DFT results

According to RPBE, an intact Si-Si bond near the interface of SiO2 atop strain-relaxed Si0.5Ge0.5(001) (0.7 Å into the Si0.5Ge0.5 from interface 2, total charge 0, reaction: Si-Si + H2 → Si-H + H-Si) (remark: one path at one site in one model; not checked against measurements) has a forward barrier of 1.90 eV, a reverse barrier of 0.94 eV and a reaction energy (final less initial state) of 0.96 eV.